Computed values

formula  space group  case  method  remark  result
Al1 As1 Ga1 P1  #160  (11-20) biaxial strain, ε = +0.5%  DFT-PBEsol  -  E_strained − E_unstrained 0.514 meV/atom; half-trace of the in-plane stress tensor (compression negative) 0.828 GPa
Ge3Si  P-4m2  -2% biaxial strain in the (100) plane  Tersoff (force field)  -  E_strained − E_unstrained 10.54 meV/atom; half-trace of the in-plane stress tensor (compression negative) -3.968 GPa
FeSbO4 (ferric antimonate)  #22  +2.4% (100) biaxial strain, out-of-plane dimension fixed  CHGNet 0.3.0 (machine-learned potential)  -  E_strained − E_unstrained 11.17 meV/atom; half-trace of the in-plane stress tensor (compression negative) 5.889 GPa
Cd4Hg2SSe5  P3m1  -0.8% biaxial strain in the (11-20) plane  PET-OMAD-S (machine-learned potential)  -  E_strained − E_unstrained 0.720 meV/atom; half-trace of the in-plane stress tensor (compression negative) -0.515 GPa
Au1 Mn2 Zn1  #123  [001]–[110] shear strain: +3.38%  SevenNet-l3i5 (machine-learned potential)  doubtful: it relaxed to a cell whose proportions differ from the given one's by over 8%  E_strained − E_unstrained 2.585 meV/atom; stress in shear 1.548 GPa
cubic strontium titanium trioxide  -  +2% (111) biaxial strain, out-of-plane dimension fixed  PET-MAD-S 1.6 (machine-learned potential)  -  E_strained − E_unstrained 12.07 meV/atom; half-trace of the in-plane stress tensor (compression negative) 7.783 GPa
Cd1 Ni1 Se2  #160  (0001) biaxial strain, ε = +0.8%  PET-OMat-S (machine-learned potential)  -  E_strained − E_unstrained 0.793 meV/atom; half-trace of the in-plane stress tensor (compression negative) 0.660 GPa
Ga1 In3 Se2 Te2  -  isolated sheet, -1% in-plane uniaxial strain perpendicular to the shortest lattice vector  DFT-PBEsol  -  E_strained − E_unstrained 0.674 meV/atom; σ2D (uniaxial, tensile positive) -0.469 N/m